Crystal & Space group & Case & Theory & D(E) averaged from about 0.2 eV below to about 0.2 eV above E$_F$ [states/eV per atom] & Elastic strain energy [meV atom⁻¹] & Half-trace of the in-plane stress tensor (compression negative) [GPa] \\
\hline
Ag-Al compound Ag$_3$Al$_5$ & Cm, monoclinic & ε$_{biax}$ = +2% in the (001) plane, all other strains zero & HSE06 & 0.260 & 8.749 & 3.863 \\